[r2SCAN+rVV10 on rescaled rev-vdW-DF2 geometries] Sb_Al in NiAl(110) (Al/Ni-terminated, site depth 2.1 Å) (remark: the same calculation in rev-vdW-DF2 missed its lab check on pure metals): reaction energy of Sb-for-Al substitution by SbH3 gas, with 3/2 H2(g) and solid Al as by-products = 0.64 eV, solute segregation energy (zero at the corresponding site 4.2 Å deep, negative where this site is more stable) = -0.18 eV
[rev-vdW-DF2] substitutional Ti at a lattice site 4.6 Å below the stepped Ir(211) surface (remark: this method missed its lab check on pure metals): Ti-for-Ir substitution energy vs. solid titanium and iridium = -2.51 eV
[rev-vdW-DF2] substitutional I on the Ti site 4.2 Å below the Si-terminated C49-TiSi₂(021) surface, axes a < c < b (remark: this method missed its lab check on pure metals; the real surface would probably be partly covered by its own adatoms): E_sub (I from HI(g) − ½H2(g), Ti to Ti(s)) = 7.14 eV
[rev-vdW-DF2] single Zr-for-Rh substitution in the uppermost atomic plane of Rh(111) (remark: this method missed its lab check on pure metals): Zr-for-Rh substitution energy vs. solid zirconium and rhodium = -2.56 eV, solute segregation energy (zero at the corresponding site 4.3 Å deep, negative where this site is more stable) = -0.44 eV
[RPBE on rescaled rev-vdW-DF2 geometries] Sn substituting for one Nb atom at a depth of 0.7 Å in Si-terminated NbSi2(10-12), Sn displaced from the lattice site after relaxation (remark: the same calculation in rev-vdW-DF2 missed its lab check on pure metals): Sn-for-Nb substitution energy vs. α-Sn(s) and Nb(s) = 1.55 eV, solute segregation energy (zero at the corresponding site 4.1 Å deep, negative where this site is more stable) = -3.05 eV
[r2SCAN+rVV10 on rescaled rev-vdW-DF2 geometries] Ga_Mo defect 1.1 Å beneath the Si-terminated surface of tetragonal MoSi2(112), Ga displaced from the lattice site after relaxation (remark: the same calculation in rev-vdW-DF2 missed its lab check on pure metals): reaction energy of Ga-for-Mo substitution by GaH3 gas, with 3/2 H2(g) and solid Mo as by-products = 1.49 eV, solute segregation energy (zero at the corresponding site 5.0 Å deep, negative where this site is more stable) = -1.05 eV
[BEEF-vdW on rescaled rev-vdW-DF2 geometries] As substituting for one Ru atom at a depth of 2.1 Å in Ru(0001) (remark: the same calculation in rev-vdW-DF2 missed its lab check on pure metals): reaction energy of As-for-Ru substitution by AsH3 gas, with 3/2 H2(g) and solid Ru as by-products = -0.04 eV, solute segregation energy (zero at the corresponding site 4.2 Å deep, negative where this site is more stable) = -0.11 eV
[BEEF-vdW on rescaled rev-vdW-DF2 geometries] substitutional O at a top-layer Si site of Ni/Si-terminated NiSi(111), cell edges b₀ < a₀ < c₀, O sits off the site in the optimized structure (remark: the same calculation in rev-vdW-DF2 missed its lab check on pure metals): energy to replace one silicon atom with oxygen, using gaseous H2O minus H2 as the source and solid silicon as the sink = 0.23 eV
[RPBE on rescaled rev-vdW-DF2 geometries] W in place of one Nb atom 4.6 Å below the Nb(110) surface (remark: the same calculation in rev-vdW-DF2 missed its lab check on pure metals): W-for-Nb substitution energy vs. solid tungsten and niobium = -0.10 eV
[BEEF-vdW on rescaled rev-vdW-DF2 geometries] Cl_Co in CoSi2(110) (Co/Si-terminated, site depth 1.9 Å) (remark: the same calculation in rev-vdW-DF2 missed its lab check on pure metals; metastable, as the impurity lies over 1 eV lower away from the site): substitution energy with Cl referenced to HCl(g) − ½ H2(g) and Co to ferromagnetic bulk Co = 3.87 eV, solute segregation energy (zero at the corresponding site 3.8 Å deep, negative where this site is more stable) = -0.18 eV
[BEEF-vdW on rescaled rev-vdW-DF2 geometries] P in place of one Mo atom in the top plane of the stepped Mo(321) surface (remark: the same calculation in rev-vdW-DF2 missed its lab check on pure metals): reaction energy of P-for-Mo substitution by PH3 gas, with 3/2 H2(g) and solid Mo as by-products = -2.66 eV, solute segregation energy (zero at the corresponding site 4.0 Å deep, negative where this site is more stable) = -2.72 eV
[RPBE on rescaled rev-vdW-DF2 geometries] δ-Ni2Si(100) slab in which one Si atom 3.1 Å below the Ni-terminated surface is replaced by Ag, lattice constants ordered b < a < c (remark: the same calculation in rev-vdW-DF2 missed its lab check on pure metals; the clean slab may be magnetic): Ag-for-Si substitution energy vs. solid silver and silicon = 2.74 eV
[r2SCAN+rVV10 on rescaled rev-vdW-DF2 geometries] one Ru atom filling a single Si vacancy 4.4 Å beneath the Co/Si-terminated (100) facet of CoSi (remark: the same calculation in rev-vdW-DF2 missed its lab check on pure metals; the slab may have a lower magnetic state; the clean slab may be magnetic): Ru-for-Si substitution energy vs. solid ruthenium and silicon = 2.99 eV
[BEEF-vdW on rescaled rev-vdW-DF2 geometries] C substituting for one Ti atom at a depth of 4.2 Å in Al-terminated γ-TiAl(110), indices with respect to the four-atom unit cell, C leaves the site during geometry optimization (remark: the same calculation in rev-vdW-DF2 missed its lab check on pure metals): substitution energy E_subst with CH4 gas minus 2 H2 as the C source and solid Ti as the Ti sink = 2.80 eV
[BEEF-vdW on rescaled rev-vdW-DF2 geometries] O in place of one Cu atom 2.5 Å below the Cu(110) surface, O relaxes off the site (remark: the same calculation in rev-vdW-DF2 missed its lab check on pure metals): energy to replace one copper atom with oxygen, using gaseous H2O minus H2 as the source and solid copper as the sink = 2.50 eV, solute segregation energy (zero at the corresponding site 3.7 Å deep, negative where this site is more stable) = -0.04 eV
[rev-vdW-DF2] one As atom filling a single Sc vacancy 0.2 Å beneath the Al/Sc-terminated (111) facet of Al3Sc, As displaced from the lattice site after relaxation (remark: this method missed its lab check on pure metals): reaction energy of As-for-Sc substitution by AsH3 gas, with 3/2 H2(g) and solid Sc as by-products = 0.83 eV, solute segregation energy (zero at the corresponding site 4.9 Å deep, negative where this site is more stable) = -1.26 eV
[r2SCAN+rVV10 on rescaled rev-vdW-DF2 geometries] Si in place of one Ta atom in the top plane of the Ta(110) surface (remark: the same calculation in rev-vdW-DF2 missed its lab check on pure metals): Si-for-Ta substitution energy vs. solid silicon and tantalum = -1.31 eV, solute segregation energy (zero at the corresponding site 4.6 Å deep, negative where this site is more stable) = -0.68 eV